Simulation summary

We ran r2SCAN on the V_S^{0} defect in ErSF [P4/nmm, tetragonal] (S-rich) and found that its formation energy is 4.0 eV.
When the V_N^{0} defect in ScSrSi4N7 [P63mc, hexagonal] (site 6c at 0.49 0.51 0.74, N-rich) is calculated with r2SCAN, the formation energy is 4.8 eV.
When the V_Pt^{0} defect in In2Pt2Sr3 [Pbcm, orthorhombic] (Pt-rich) is calculated with r2SCAN, the formation energy is 2.1 eV.
We ran r2SCAN on the V_Ta^{0} defect in Ta3B2 [P4/mbm, tetragonal] (site 2a at 0 0 0, Ta-rich) and found that its formation energy is 3.6 eV.
When the V_Ir^{0} defect in IrTe2 (iridium ditelluride) [C2/m, monoclinic] (site 2a at 0 0 0, Ir-rich) is calculated with r2SCAN, the formation energy is 1.3 eV.
We ran r2SCAN on a neutral Sb vacancy in Sb2O3 [Pccn] (Sb-rich) and found that its formation energy is 4.6 eV.
When the V_Ta^{0} defect in Ta (tantalum) [Im-3m, cubic] (Ta-rich) is calculated with r2SCAN, the formation energy is 3.1 eV. Experimentally, Ta (bcc, Im-3m) has a vacancy formation energy of 2.8 eV.
We ran r2SCAN+rVV10 on a neutral As vacancy in CuAu-ordered InAlAs2 [P-4m2] (As-rich) and found that its formation energy is 3.6 eV.